DFT results

the zirconium cobalt palladium germanide Zr2CoPd3Ge3 (space group Amm2) was studied in DFT (r2SCAN), where its volume equals 16 Å³ per atom.
NaAgBaFeV2O8 (space group P3m1) was studied in DFT (r2SCAN), where its volume equals 13 Å³ per atom.
Within DFT (r2SCAN), intermetallic Fe5PtPd3Ni (space group P4mm) is found to have a volume of 13 Å³ per atom.
Within DFT (r2SCAN), LuCuIn (space group P-62m) is found to have a volume of 20 Å³ per atom.
ZnCu2SiS3Se (space group Cm) was studied in DFT (PBEsol), where its volume equals 18 Å³ per atom.
Within r2SCAN+D3(BJ)-ATM, ZrPd2Al5 (space group I4/mmm) is found to have a volume of 16 Å³ per atom.
Within DFT (PBEsol), intermetallic CdIrAlSn (space group Cmc2_1) is found to have a volume of 19 Å³ per atom.
the scandium arsenide Sc2As (space group P-62m) was studied in PET-MAD-S 1.6 (machine-learned potential), where its volume equals 20 Å³ per atom.
Bi4S3OTe2 (space group C222) was studied in DFT (r2SCAN), where its volume equals 26 Å³ per atom.
Within AM05, KNaLiAu3P2 (space group R3m) is found to have a volume of 22 Å³ per atom.
the cesium calcium zinc sulfide Cs2CaZn2S4 (space group C2/m) was studied in hybrid DFT (HSE06), where its volume equals 27 Å³ per atom.
PtAuBi2 (space group R-3m) was studied in DFT (PBEsol), where its volume equals 24 Å³ per atom.